Calculated properties

| compound | space group | case | theory | result |
|---|---|---|---|---|
| Ti3TaAl8 | #8 | - | r2SCAN | calculated energy band gap 0.00 eV |
| BAlAsSb(11-20) | #160 | 3.8 Å thin film | RPBE | calculated smallest valence-to-conduction band gap at the same k-point 1.350 eV |